DFT results

compound; space group; system; theory; remark; result; expt.
Nb3V2Cr; Cmmm; +3.6% biaxial strain in the (001) plane; PET-MAD-S 1.6 (machine-learned potential); -; lowest Γ-point phonon frequency excluding acoustic modes (imaginary reported as negative) 118.5 cm^-1; -
monoclinic Ag₃NbS₂TeSe; No. 8; -; DFT-r2SCAN; -; theoretical bandgap 1.5 eV; -
magnetite (Fe₃O₄); -; under 10 GPa pressure; DFT-HSE06; doubtful: the run may have ended in a false, metastable or unconverged electronic or spin state; maximum spin magnetic moment on a single atom 3.998 Bohr magnetons; Fe3O4 (Fd-3m) at ambient pressure: ordered moment 3.82 μB (for Fe, A site, polarized neutron diffraction)
trigonal NiCu₃Ag₂; No. 164; -; DFT (LDA); -; mean atomic volume 13 Å^3/atom; -
tetragonal ordered GeS₀.₇₅Se₀.₂₅; No. 139; -; PET-MAD-S 1.6 (machine-learned potential); -; mean atomic volume 21 Å^3/atom; -
cubic LiAgZn₂; No. 225; -; WC; -; "average DOS within approximately ±0.2 eV of the Fermi level 0.257 states/eV per atom; mean magnitude of the group velocity on the Fermi surface 12.48 10⁵ m/s"; -
tetragonal ordered HgS₀.₂₅Se₀.₂₅Te₀.₅; No. 121; -; PET-MAD-S 1.6 (machine-learned potential); -; "second-order elastic constant C44 19.30 GPa; isotropic Poisson ratio (VRH) 0.366; polycrystalline longitudinal sound velocity 2.818 km s⁻¹; vt (polycrystal) 1.294 km s⁻¹; Debye characteristic temperature from elastic data 137.3 K"; -
tetragonal Sb₂Se; No. 129; -; DFT (LDA); -; mean atomic volume 25 Å^3/atom; -
rhombohedral CdGe₃I₈; No. 166; -; DFT (LDA); doubtful: it includes the strain energy of another functional's geometry; heat of formation -0.7 eV/atom; -
rhombohedral PtS₂; No. 166; -3.6% (0001) biaxial strain; rev-vdW-DF2; -; out-of-plane strain ε⊥ for the (0001) orientation 6.086 %; -
trigonal LuHfSbO₆; No. 149; -; vdW-DF2; -; mean atomic volume 14 Å^3/atom; -
NiV; Pm-3m; -; HSEsol; -; theoretical bandgap 0.0 eV; -